PBE predicts that SnRh2Y2 (space group P4/mbm) has a density ρ of 7.83 g/cc, a formation energy with respect to competing phases of 72 meV per atom, an E_coh of 5.40 eV/atom and a N(E_F) of 0.85 per eV per atom.
r2SCAN predicts that CaCuC2O6 (space group P-1) has a total magnetic moment per atom of 0.10 μB per atom.